| crystal | system | functional | remark | result |
|---|---|---|---|---|
| In-Ga-Zn oxide (amorphous, 3:1:2 metal atomic ratio) | O atom (bonded to 2 In and 1 Zn; 3.40 Å from the defect) at interstitial H (charge +1; as a hydroxyl; nearest metals Zn at 2.3 Å, Ga at 2.4 Å, Zn at 2.7 Å, In at 2.8 Å and Ga at 2.9 Å) | r²SCAN | not checked against measurements; a learned potential made the glass; without the cell's charged background, about 0.2 eV higher per unit of positive charge; with the core hole its sign may differ | initial-state O 1s core-level shift (CLS) from the mean O binding energy in the defect-free film -0.33 eV; initial-state chemical shift of the O 1s XPS binding energy from the same atom's defect-free value -0.01 eV |
| amorphous InGaZnO4 | O atom (bonded to 2 Ga and 1 Zn; to 2 Ga and 2 Zn without the defect; 2.22 Å from the defect) at an O vacancy (charge +2; the missing O was bonded to 1 In, 1 Ga and 1 Zn; nearest metals Ga at 2.1 Å, Zn at 2.1 Å, In at 2.5 Å, Ga at 3.0 Å and Zn at 3.4 Å) | r²SCAN | not checked against measurements; a learned potential made the glass; without the cell's charged background, about 0.2 eV higher per unit of positive charge; with the core hole its sign may differ | initial-state O 1s core-level shift (CLS) from the mean O binding energy in the defect-free film 0.39 eV; initial-state chemical shift of the O 1s XPS binding energy from the same atom's defect-free value 0.67 eV |
| amorphous In-Ga-Zn oxide (In:Ga:Zn = 2:1:2) | O atom (bonded to 1 In, 1 Ga and 1 Zn; to 1 In, 1 Ga and 2 Zn without the defect; 2.83 Å from the defect) at an O vacancy holding one H (charge +1; as H on metal; the missing O was bonded to 1 In, 1 Ga and 1 Zn; nearest metals Ga at 1.6 Å, Zn at 2.0 Å, In at 2.4 Å, Zn at 3.5 Å and Zn at 3.7 Å) | r²SCAN | not checked against measurements; a learned potential made the glass; without the cell's charged background, about 0.2 eV higher per unit of positive charge; with the core hole its sign may differ | initial-state O 1s core-level shift (CLS) from the mean O binding energy in the defect-free film 0.26 eV; initial-state chemical shift of the O 1s XPS binding energy from the same atom's defect-free value 0.11 eV |
| amorphous In-Ga-Zn oxide (In:Ga:Zn = 1:3:6) | O atom (bonded to 2 Ga and 2 Zn; 3.34 Å from the defect) at an O vacancy holding one H (charge -1; as H on metal; the missing O was bonded to 1 Ga and 2 Zn; nearest metals Ga at 1.5 Å, Zn at 1.7 Å, Zn at 1.8 Å, Zn at 2.7 Å and Ga at 3.3 Å) | r²SCAN | not checked against measurements; a learned potential made the glass; metals trap two of the electrons, and in HSE06 such forms are almost never as stable as charge +1; without the cell's charged background, about 0.2 eV higher per unit of positive charge; with the core hole its sign may differ | initial-state O 1s core-level shift (CLS) from the mean O binding energy in the defect-free film 0.22 eV; initial-state chemical shift of the O 1s XPS binding energy from the same atom's defect-free value 0.05 eV |
| amorphous In-Ga-Zn oxide (In:Ga:Zn = 3:1:1) | O atom (bonded to 3 In and 1 Zn; 3.09 Å from the defect) at an O vacancy holding two H (charge 0; as two H on metals; the missing O was bonded to 3 In; nearest metals In at 2.0 Å, In at 2.2 Å, In at 2.5 Å, Zn at 2.6 Å and In at 3.6 Å) | r²SCAN | not checked against measurements; a learned potential made the glass; with the core hole its sign may differ | initial-state O 1s core-level shift (CLS) from the mean O binding energy in the defect-free film -0.75 eV; initial-state chemical shift of the O 1s XPS binding energy from the same atom's defect-free value -0.01 eV |
| amorphous In-Ga oxide (In:Ga = 1:1) | O atom (bonded to 2 In and 1 Ga; 2.71 Å from the defect) at an O vacancy holding one H (charge +1; as H on metal; the missing O was bonded to 1 In and 2 Ga; nearest metals Ga at 1.8 Å, Ga at 2.2 Å, In at 2.5 Å, Ga at 2.8 Å and In at 3.6 Å) | r²SCAN | not checked against measurements; a learned potential made the glass; without the cell's charged background, about 0.2 eV higher per unit of positive charge; with the core hole its sign may differ | initial-state O 1s core-level shift (CLS) from the mean O binding energy in the defect-free film -0.32 eV; initial-state chemical shift of the O 1s XPS binding energy from the same atom's defect-free value 0.24 eV |
| In-Ga-Zn oxide (amorphous, 5:1:6 metal atomic ratio) | O atom (bonded to 2 In and 1 Zn; 2.56 Å from the defect) at interstitial H (charge -1; as H on metal; nearest metals In at 2.1 Å, In at 2.2 Å, In at 2.2 Å, In at 2.9 Å and Zn at 2.9 Å) | r²SCAN | not checked against measurements; a learned potential made the glass; usually not the lowest form at this charge; without the cell's charged background, about 0.2 eV higher per unit of positive charge; with the core hole its sign may differ | initial-state O 1s core-level shift (CLS) from the mean O binding energy in the defect-free film -0.23 eV; initial-state chemical shift of the O 1s XPS binding energy from the same atom's defect-free value -0.18 eV |
| amorphous gallium zinc oxide with an atomic Ga:Zn ratio of 2:1 | O atom (bonded to 2 Ga and 2 Zn; 3.81 Å from the defect) at an O vacancy holding one H (charge +1; as H on metal; the missing O was bonded to 2 Ga and 2 Zn; nearest metals Ga at 1.8 Å, Zn at 2.1 Å, Ga at 2.4 Å, Zn at 2.6 Å and Ga at 3.4 Å) | r²SCAN | not checked against measurements; a learned potential made the glass; without the cell's charged background, about 0.2 eV higher per unit of positive charge; with the core hole its sign may differ | initial-state O 1s core-level shift (CLS) from the mean O binding energy in the defect-free film -0.07 eV; initial-state chemical shift of the O 1s XPS binding energy from the same atom's defect-free value -0.24 eV |
| In-Ga-Zn oxide (amorphous, 1:1:4 metal atomic ratio) | O atom (neighbours Ga at 1.86 Å (which has 4 O), Ga at 1.91 Å (4 O), Zn at 2.06 Å (4 O)), sample 3, generated by quenching, no defect introduced | r²SCAN | not checked against measurements; a learned potential made the glass | initial-state O 1s core-level shift (CLS) from the mean O binding energy in the defect-free film 0.19 eV |
| In-Ga-Zn oxide (amorphous, 2:1:1 metal atomic ratio) | O vacancy holding two H (charge +2) | r²SCAN | not checked against measurements; a learned potential made the glass; without the cell's charged background, about 0.2 eV higher per unit of positive charge; with the core hole its sign may differ; some sites include a lasting rearrangement of the glass | initial-state O 1s ⟨EB(with defect) − EB(without defect)⟩ over the same non-OH O atoms within 4 Å of the defect (average of 7 sites) 0.19 eV; initial-state chemical shift of the O 1s binding energy (average for O up to 4 Å from the defect, OH groups excluded, relative to their own defect-free values, lower end of the range over 7 sites) 0.11 eV; ΔBE(O 1s) (initial state, with defect minus without for the same atoms, mean over non-OH O at r ≤ 4 Å from the defect, max over 7 sites) 0.27 eV |
| In-Ga-Zn oxide (amorphous, 4:2:3 metal atomic ratio) | O atom (bonded to 2 In, 1 Ga and 1 Zn; 2.93 Å from the defect) at an O vacancy (charge +2; the missing O was bonded to 2 In, 1 Ga and 1 Zn; nearest metals Zn at 2.0 Å, In at 2.3 Å, In at 2.4 Å, Ga at 2.5 Å and Ga at 2.7 Å) | r²SCAN | not checked against measurements; a learned potential made the glass; without the cell's charged background, about 0.2 eV higher per unit of positive charge; with the core hole its sign may differ | initial-state O 1s core-level shift (CLS) from the mean O binding energy in the defect-free film 0.05 eV; initial-state chemical shift of the O 1s XPS binding energy from the same atom's defect-free value 0.33 eV |
| In-Ga-Zn oxide (amorphous, 1:2:1 metal atomic ratio) | O atom (bonded to 2 Ga and 1 Zn; 2.89 Å from the defect) at an O vacancy holding two H (charge +2; as one H on metal and a hydroxyl; the missing O was bonded to 1 Ga and 3 Zn; nearest metals Zn at 1.8 Å, Zn at 1.9 Å, Zn at 2.1 Å, Ga at 2.4 Å and In at 3.4 Å) | r²SCAN | not checked against measurements; a learned potential made the glass; without the cell's charged background, about 0.2 eV higher per unit of positive charge; with the core hole its sign may differ | initial-state O 1s core-level shift (CLS) from the mean O binding energy in the defect-free film 0.10 eV; initial-state chemical shift of the O 1s XPS binding energy from the same atom's defect-free value 0.10 eV |
| amorphous gallium zinc oxide with an atomic Ga:Zn ratio of 5:1 | O atom (bonded to 2 Ga and 2 Zn; 3.67 Å from the defect) at interstitial H (charge -1; as a hydroxyl; nearest metals Ga at 2.4 Å, Ga at 2.6 Å, Ga at 2.6 Å, Ga at 2.8 Å and Zn at 2.8 Å) | r²SCAN | not checked against measurements; a learned potential made the glass; it may ionize in a larger cell; metals trap two of the electrons, and in HSE06 such forms are almost never as stable as charge +1; includes a lasting rearrangement of the glass; without the cell's charged background, about 0.2 eV higher per unit of positive charge; with the core hole its sign may differ | initial-state O 1s core-level shift (CLS) from the mean O binding energy in the defect-free film 0.64 eV; initial-state chemical shift of the O 1s XPS binding energy from the same atom's defect-free value 0.27 eV |
| In-Ga-Zn oxide (amorphous, 2:3:1 metal atomic ratio) | O atom (bonded to 2 In and 2 Ga; 4.00 Å from the defect) at interstitial H (charge +1; as a hydroxyl; nearest metals Ga at 2.4 Å, Zn at 2.8 Å, In at 2.8 Å, In at 3.4 Å and In at 3.5 Å) | r²SCAN | not checked against measurements; a learned potential made the glass; without the cell's charged background, about 0.2 eV higher per unit of positive charge; with the core hole its sign may differ | initial-state O 1s core-level shift (CLS) from the mean O binding energy in the defect-free film -0.16 eV; initial-state chemical shift of the O 1s XPS binding energy from the same atom's defect-free value 0.07 eV |
| amorphous In-Ga-Zn oxide (In:Ga:Zn = 1:1:2) | O atom (bonded to 2 Ga and 1 Zn; 3.17 Å from the defect) at an O vacancy holding one H (charge -1; as H on metal; the missing O was bonded to 1 In and 2 Zn; nearest metals Zn at 1.9 Å, Zn at 2.3 Å, Zn at 2.9 Å, In at 2.9 Å and Zn at 3.3 Å) | r²SCAN | not checked against measurements; a learned potential made the glass; it may ionize in a larger cell; metals trap two of the electrons, and in HSE06 such forms are almost never as stable as charge +1; includes a lasting rearrangement of the glass; without the cell's charged background, about 0.2 eV higher per unit of positive charge; with the core hole its sign may differ | initial-state O 1s core-level shift (CLS) from the mean O binding energy in the defect-free film 0.23 eV; initial-state chemical shift of the O 1s XPS binding energy from the same atom's defect-free value -0.03 eV |
| In-Ga-Zn oxide (amorphous, 1:4:1 metal atomic ratio) | O atom (bonded to 1 In, 1 Ga and 1 Zn; 3.60 Å from the defect) at an O vacancy holding two H (charge +2; as one H on metal and a hydroxyl; the missing O was bonded to 1 In and 2 Ga; nearest metals Ga at 1.6 Å, Ga at 2.0 Å, In at 2.6 Å, Ga at 3.2 Å and Ga at 3.3 Å) | r²SCAN | not checked against measurements; a learned potential made the glass; without the cell's charged background, about 0.2 eV higher per unit of positive charge; with the core hole its sign may differ | initial-state O 1s core-level shift (CLS) from the mean O binding energy in the defect-free film -0.33 eV; initial-state chemical shift of the O 1s XPS binding energy from the same atom's defect-free value -0.01 eV |
| amorphous Ga-Zn oxide (Ga:Zn = 1:1) | O atom (bonded to 1 Ga and 2 Zn; 3.68 Å from the defect) at an O vacancy holding two H (charge 0; as two H on metals; the missing O was bonded to 2 Ga and 1 Zn; nearest metals Ga at 1.8 Å, Zn at 1.9 Å, Ga at 2.2 Å, Zn at 3.2 Å and Ga at 3.2 Å) | r²SCAN | not checked against measurements; a learned potential made the glass; with the core hole its sign may differ | initial-state O 1s core-level shift (CLS) from the mean O binding energy in the defect-free film -0.28 eV; initial-state chemical shift of the O 1s XPS binding energy from the same atom's defect-free value -0.01 eV |
| In-Ga-Zn oxide (amorphous, 2:1:3 metal atomic ratio) | O atom (bonded to 1 In and 3 Zn; 3.37 Å from the defect) at an O vacancy (charge 0; the missing O was bonded to 2 In and 2 Zn; nearest metals Zn at 1.6 Å, In at 1.7 Å, In at 2.4 Å, Zn at 2.4 Å and Zn at 3.7 Å) | r²SCAN | not checked against measurements; a learned potential made the glass; with the core hole its sign may differ | initial-state O 1s core-level shift (CLS) from the mean O binding energy in the defect-free film -0.55 eV; initial-state chemical shift of the O 1s XPS binding energy from the same atom's defect-free value -0.29 eV |
| amorphous In-Zn oxide (In:Zn = 1:2) | O atom (bonded to 2 In and 2 Zn; 3.50 Å from the defect) at an O vacancy holding two H (charge +2; as one H on metal and a hydroxyl; the missing O was bonded to 2 In and 2 Zn; nearest metals Zn at 2.0 Å, In at 2.1 Å, In at 2.6 Å, Zn at 3.0 Å and Zn at 3.0 Å) | r²SCAN | not checked against measurements; a learned potential made the glass; without the cell's charged background, about 0.2 eV higher per unit of positive charge; with the core hole its sign may differ | initial-state O 1s core-level shift (CLS) from the mean O binding energy in the defect-free film 0.08 eV; initial-state chemical shift of the O 1s XPS binding energy from the same atom's defect-free value 0.04 eV |
| amorphous Ga2O3 | O atom (bonded to 3 Ga; 3.39 Å from the defect) at an O vacancy (charge 0; the missing O was bonded to 3 Ga; nearest metals Ga at 1.2 Å, Ga at 1.9 Å, Ga at 2.5 Å, Ga at 3.3 Å and Ga at 3.4 Å) | r²SCAN | not checked against measurements; a learned potential made the glass; includes a lasting rearrangement of the glass; with the core hole its sign may differ | initial-state O 1s core-level shift (CLS) from the mean O binding energy in the defect-free film -0.29 eV; initial-state chemical shift of the O 1s XPS binding energy from the same atom's defect-free value 0.07 eV |
| In-Ga-Zn oxide (amorphous, 1:3:2 metal atomic ratio) | O atom (bonded to 2 Ga and 1 Zn; 3.34 Å from the defect) at an O vacancy (charge 0; the missing O was bonded to 2 Ga and 1 Zn; nearest metals Ga at 1.6 Å, Ga at 1.7 Å, Zn at 1.8 Å, Ga at 3.7 Å and Zn at 3.9 Å) | r²SCAN | not checked against measurements; a learned potential made the glass; with the core hole its sign may differ | initial-state O 1s core-level shift (CLS) from the mean O binding energy in the defect-free film -0.20 eV; initial-state chemical shift of the O 1s XPS binding energy from the same atom's defect-free value 0.05 eV |